DFT results

CdInSbTe (R3m) was studied in r²SCAN+rVV10, where its lattice thermal conductivity along a at 300 K by the Boltzmann equation in r2SCAN equals 5.42 W/(m K), its lattice thermal conductivity along b at 300 K by the Boltzmann equation in r2SCAN equals 5.42 W/(m K), its lattice thermal conductivity along c at 300 K by the Boltzmann equation in r2SCAN equals 5.07 W/(m K), its free path beyond which half of the heat is carried at 300 K by the Boltzmann equation in r2SCAN equals 106.7 nm, its mean lattice thermal conductivity with one isotope of each element at 300 K by the Boltzmann equation in r2SCAN equals 5.36 W/(m K) and its share of the heat-carrying phonons' scattering that is by four-phonon collisions at 300 K by the Boltzmann equation in r2SCAN equals 26.0 %.